{"formula": "rhombohedral ordered Cd₀.₅Zn₀.₅Te", "sg": "R3m, #160", "case": "+3.6% [11̄00]/[0001] shear strain", "xc": "HSE06@PBE", "calculated energy gap [eV]": 1.50}
{"formula": "rhombohedral ordered Ta₀.₅Nb₀.₅Co₂", "sg": "R3̄m, #166", "case": "+4.5% (0001) biaxial strain, out-of-plane dimension fixed", "xc": "AM05", "density of states within about 0.4 eV of the Fermi energy [states/eV per atom]": 1.612, "spin polarisation near the Fermi level [%]": -12.40, "maximum spin magnetic moment on a single atom [Bohr magnetons]": 0.647}